First-principles data

the reaction Ir(MeCp)* + O* → Ir(cyclo[C(CH2)CHCHCHCH])* + OH* on Ir(100) by rev-vdW-DF2 (remark: this method puts whole depositions too far uphill; an adsorbate's ring lies on the surface, and has nearly left its metal) => reaction energy (each species adsorbed separately) -0.56 eV